formula  space group  functional  remark  result
BaCd₂O₃  Immm  r2SCAN+rVV10  doubtful  hole mass (harmonic mean over directions) 0.854 m_e
In₂Al₂AsSb₃  R3m  MACE-MPA-0 (machine-learned potential)  -  shear modulus (Hill average) 20.39 GPa; Young's modulus (Hill average) 53.19 GPa; elastic constant C11 75.31 GPa; elastic constant C12 29.64 GPa; elastic constant C13 26.98 GPa; elastic constant C33 90.59 GPa